crystal; symmetry; case; functional; remark; result
VS2N3Br2; P-1; neutral Xe interstitial, 32-atom cell; B1WC; -; "theoretical widest gap near the Fermi level 1.673 eV; theoretical gap between filled and empty levels 1.673 eV"
Ru2InSn; P4/mmm; neutral In vacancy defect (Vac_{In}), calculated in a cell of 32 atoms; DFT (r2SCAN); -; "mean outward shift of the defect site's first shell of neighbours 0.052 Å; largest shift of a host atom 0.102 Å"
RhIn5; I4/mcm; neutral In vacancy defect (Vac_{In}) (9-fold site), calculated in a cell of 24 atoms; r²SCAN+SOC; -; density of states within about 0.4 eV of the Fermi level 0.361 states/eV per atom
Ba2NiSi3; P-62m; Sb substitutional on Si (Sb_{Si}) (site 1 of 2), 1 of 18 replaced; hybrid DFT (HSE06); -; substitution energy -0.26 eV
B2 NiMn; -; Cd substitutional on Mn (Cd_{Mn}), 1 of 16 replaced; MVS; -; "density of states within about 0.4 eV of the Fermi level 0.481 states/eV per atom; spin polarisation near the Fermi level -35.19 %; net spin moment of the cell 70.38 μB; largest spin moment on one atom 3.748 μB"
MoIr2Al; P4/mmm; -; hybrid DFT (HSE06); doubtful: it includes the strain energy of another functional's geometry; formation energy -0.74 eV per atom
RaAs2O6; P-31m; (10-11) surface, 10.4 Å film; r²SCAN+D3(BJ)-ATM; -; electron affinity 3.25 eV
MgY2Cu2(100) slab; P4/mbm; film 11.4 angstroms in thickness; DFT (LDA); doubtful; density of states within about 0.2 eV of the Fermi level 0.869 states/eV per atom
La6IrRhO14; C2/m; -; hybrid DFT (HSE06); -; net magnetic moment 0.18 μB per atom
Cr; Pm-3n; Mg substituting for Cr (14-fold site), 1 in 32; DFT (r2SCAN); -; "lattice constant a 4.528 Å; mean distance from the doped site to its 14 nearest neighbours 2.664 Å; change in volume per atom 1.271 %"
KScSeTe; R3m; -; PET-OMAD-S+D3(BJ) (machine-learned potential); -; "shear modulus (Hill average) 26.13 GPa; Young's modulus (Hill average) 65.06 GPa; elastic constant C11 77.45 GPa; elastic constant C12 20.55 GPa; elastic constant C13 28.31 GPa; elastic constant C33 73.66 GPa"
AgCrTe2; R-3m; -; DFT-PBEsol; -; "density of states within about 0.2 eV of the Fermi level 0.184 states/eV per atom; mean Fermi velocity 3.212 10⁵ m/s; spin polarisation near the Fermi level 56.71 %; largest spin moment on one atom 3.015 μB"
In5S8; I-4m2; Al substitutional on In (Al_{In}) (4-fold site), 1 of 10 replaced; DFT (r2SCAN); -; density of states within about 0.4 eV of the Fermi level 0.657 states/eV per atom
V7Ru(100) slab; I4/mmm; film 4.2 angstroms in thickness; DFT (r2SCAN); -; work function 4.68 eV
WPd3(100) slab; Pmmn; film 4.5 angstroms in thickness; rev-vdW-DF2; -; theoretical band gap 0.00 eV
Mg3Zr; P6_3/mmc; -; DFT-PBEsol; -; density of states within about 0.4 eV of the Fermi level 0.671 states/eV per atom
BaSn5Te6; C2/m; neutral Te vacancy defect (Vac_{Te}) (site 2 of 2), relative to the pure elements, supercell of 36 atoms; rev-vdW-DF2; doubtful: it includes the strain energy of another functional's geometry; formation energy 2.09 eV
HfGeSiN4; Cm; Ta substitutional on Hf (Ta_{Hf}) (6-fold site), 1 of 4 replaced; DFT (r2SCAN); -; "theoretical widest gap near the Fermi level 1.879 eV; theoretical gap between filled and empty levels 0.000 eV"
Ta2Pt4Ni3(001) slab; C2/m; film 7.5 angstroms in thickness; HISS; -; theoretical band gap 0.00 eV
ordered Cs0.5Na0.5C; Pbcm; Si substitutional on C (Si_{C}) (5-fold site), 1 of 16 replaced; hybrid DFT (HSE06); -; "theoretical widest gap near the Fermi level 3.464 eV; theoretical gap between filled and empty levels 3.464 eV"
Sn4HgSe5; C2/m; -; DFT (r2SCAN); -; formation energy -0.35 eV per atom
H2I3; Fdd2; -; r²SCAN+D3(BJ); doubtful; density of states within about 0.4 eV of the Fermi level 0.422 states/eV per atom
PdPb2(100) slab; I4/mcm; film 17.2 angstroms in thickness; HISS; doubtful: it includes the strain energy of another functional's geometry; surface energy 0.62 J/m²
Y8CGe3Te4; R-3m; As substitutional on Ge (As_{Ge}), 1 of 6 replaced; DFT (r2SCAN); -; "lattice constant a 8.309 Å; lattice constant c 21.15 Å; mean distance from the doped site to its 6 nearest neighbours 2.887 Å; change in volume per atom -0.457 %"